{"compound": "AgZnBSe3", "space_group": "P63/m, no. 176", "method": "r2SCAN+rVV10", "crystallographic density Dx [g/cc]": 5.14, "ΔE vs. competing phases [meV per atom]": 216, "cohesive energy Ec [eV per atom]": 3.38}
{"compound": "Ca2NF", "space_group": "R-3m", "system": "(0001) surface", "method": "r2SCAN", "surface energy [J m⁻²]": 0.70}
{"compound": "Sc2SnGe", "space_group": "P21/m", "method": "r2SCAN", "magnetization M [μ_B/atom]": 0.00}
{"compound": "SiO2 (silica)", "space_group": "C2/m, no. 12", "method": "HSE06", "calculated electronic band gap [eV]": 8.46, "observed": "SiO2 (α-quartz, P3121): band gap 8.9 eV"}